tungsten (W) [Im-3m, #229], uniaxial strain ⊥ (111), zero transverse strain
functional: DFT-r2SCAN
minimum phonon frequency over q-points commensurate with a small supercell at a tensile strain of 27% (excluding acoustic modes at Γ, imaginary given as negative): 0.88 THz

extra Sr atom in organosilicate glass (SiCOH) with CH<sub>2</sub> as a quarter of its bridges, +1 charge state, Fermi level at the middle of the gap, averaged over supercells using the most stable site in each
functional: DD-PBE0 on r²SCAN geometries
remark: not checked against measurements; the glass is a bond-switching model
E<sub>sol</sub> vs. isolated Sr atom: -1.89 eV

F/Al(111) with 4.8 F atoms nm⁻² adsorbed on the originally clean surface, reaction 1/2 F2(g) → F(surface), 0.83 nm² supercell
functional: r²SCAN+rVV10
remark: this method missed its lab check; a rebuilt layer, which a real surface needn't reach
mean differential reaction energy over the range from zero to this coverage: -4.54 eV
mean ΔE<sub>rxn</sub> from 3.6 nm⁻² up to this coverage: -4.99 eV

gas-phase TS connecting the reactants WCl<sub>5</sub> and cyclo[OSiH<sub>2</sub>OSiH<sub>2</sub>OSiH<sub>2</sub>] with the product W(OSiH<sub>2</sub>OSiH<sub>2</sub>OSiH<sub>2</sub>Cl)Cl<sub>4</sub>, doublet path; second reactant: a molecular model of a siloxane ring of three Si; surface modeled: silica
functional: ωB97X-D3(BJ)
d(Si–Cl) of the forming bond: 2.30 Å
Mayer bond order (MBO) of the Si–Cl bond being formed: 0.70

diamond-cubic germanium [Fd-3m, #227], substitutional lithium, defect charge -1, spin magnetic moment 2 μ<sub>B</sub>
functional: DFT-r2SCAN
remark: rough, as its electronic state depends on the k-points; rough, as an atom is too loosely held to be harmonic
bond-stretching force constant k between Li and its nearest Ge neighbor: 4.5 eV/Å²
radial force constant k<sub>r</sub> between Li and each of the 2nd to 4th closest neighbouring Ge atoms: 3.0 eV/Å²

GaN(0001), with OH on three in four of the top Ga atoms and H2O on the rest, reaction O-H* + HfCl4 → O-HfCl3* + HCl (first ligand exchange), 1.05 nm² cell
functional: r²SCAN+rVV10
remark: other bonds change too; the polar slab has an unscreened field
ZPE contribution to the surface reaction barrier E<sub>a</sub>, referenced to the adsorbed reactant: -0.13 eV
zero-point correction to E<sub>TS</sub>, with the separated reactants as the zero of energy: -0.09 eV
change in the pre-reaction adsorption energy on including ZPE: 0.03 eV
zero-point vibrational contribution to the energy of reaction, from isolated reactants to isolated products: -0.10 eV

B1 magnesium oxide, indium at the magnesium position, defects of charge +1 at 1 × 10²⁰ cm⁻³, no scattering by free electrons or holes
functional: HSE06 (partly with r²SCAN force constants) + T-matrix and Boltzmann transport
remark: the same calculation in r2SCAN missed its lab check on dopants that give free carriers; the defect's scattering is probably a little low
average rate of phonon scattering by defects at 2 THz from bond-stiffness changes alone: 0.051 ns⁻¹
average rate of phonon scattering by defects at 3 THz from bond-stiffness changes alone: 0.30 ns⁻¹
average rate of phonon scattering by defects at 4 THz from bond-stiffness changes alone: 1.1 ns⁻¹
average rate of phonon scattering by defects at 6 THz from bond-stiffness changes alone: 5.8 ns⁻¹
average rate of phonon scattering by defects at 8 THz from bond-stiffness changes alone: 26 ns⁻¹
average rate of phonon scattering by defects at 12 THz from bond-stiffness changes alone: 150 ns⁻¹

adsorbate-free Ru (0001) facet, C atom (in C8H20N2Si; bonded to 3 H and C; C-C 1.52 Å; one of 3 alike) of reacted SiH2(NHtBu)2 (split into C8H21N2Si (on Ru) and H (on Ru)), adsorbed at a surface density of 0.63 × 10¹⁴ per cm²
functional: PBEsol ΔSCF on r²SCAN+rVV10 geometries
remark: not checked against measurements; other products may be lower
core-level C 1s binding-energy shift (relative to C bonded to 3 H and C in gaseous SiH2(NHtBu)2, after adding the adsorbate-free surface's work function): -0.63 eV

wet chemical oxidation of the Ge-Si bond in SiGe (cluster model Ge(SiH<sub>3</sub>)(OH)<sub>2</sub>-SiH<sub>3</sub>) by aqueous Cl<sub>2</sub>, oxidation by a one-step mechanism, 1 mol dm⁻³ etchant, 3 explicit water molecules added
functional: PBE0-D3(BJ)/SMD//B3LYP-D4
remark: this method missed its lab check; the change with temperature is unreliable; ωB97M-V's barriers for Ge and SiGe are far above those from measured etch rates
decadic logarithm of the Eyring–Polanyi rate per bond in s⁻¹ at 80 °C with etchant at 1 mol dm⁻³: 3.2

α-quartz silica, complex formed by the hydrogen interstitial and phosphorus at the silicon position, charge 0, C1 symmetry, atom: the defect's H, with 1 P as neighbours
functional: DFT-r2SCAN
Einstein wavenumber ν̃_E in the stiffest direction with the remaining atoms held fixed: 2409 1/cm
single-atom vibrational frequency along the axis of intermediate stiffness with all other atoms frozen: 1398 1/cm
lowest vibrational wavenumber from the single-atom partial Hessian (all other atoms frozen): 1201 1/cm

P4mm BaTiO<sub>3</sub>(001) slab between two RuO<sub>2</sub>-terminated SrRuO<sub>3</sub>(001) electrodes held at the same potential, 17 cation planes thick, ending in BaO, cubic perovskite SrRuO3 strained to fit the film, abrupt single-domain model, with Pb in place of all the outermost cations at its top interface
functional: r²SCAN+rVV10
remark: not checked against measurements; sensitive to spin; a band edge is near the Fermi level in r2SCAN+rVV10, so carriers may spill into the film
difference in electron barrier height averaged over both contacts (upward minus downward polarisation): 0.13 eV

amorphous InGaZnO4 of low density (4.75 g/cm³), Zn atom (bonded to 4 O at 1.90 to 1.98 Å), defect-free, quenched sample 4
functional: r²SCAN with semicore states
remark: such values missed their lab check; a learned potential made the glass
QCC C_Q for Zn-67: -6.1 MHz